Simulation summary

According to HSE06, aluminum substituting for germanium in La4Ge2As in #122 (1 in every 8 substituted) has a density of states within about 0.4 eV of the Fermi level of 0.600 states/eV per atom.

At the AM05 level, germanium substituting for boron (site 1 of 6) in B8N3P4As in #25 (1 in every 32 substituted) (remark: doubtful) shows a computed widest gap near the Fermi level of 0.364 eV.

At the HSE06 level, the (100) surface of RbLiCl2 in P4/nmm (7.1 Å film) shows an ionization potential of 7.21 eV.

At the PBEsol level, NbRhCoGa in #216 shows a bulk modulus of 215 GPa.